Simulation summary

## HfO2 (Pca21), F on O's site next to N on O's site, charge -1, spin 1/2, on the O site with 3 Hf at a mean 2.10 Å and the O site with 4 Hf at a mean 2.18 Å, about C1 symmetry, nucleus: Hf with 7 O at 2.06 to 2.25 Å, 3.15 Å from the atom with the most spin
DD-PBE0 on HSE06 geometries results
remark: this charge is never the stable one; the electron may be partly the host's own
Voronoi spin population of the atom: 0.225 electrons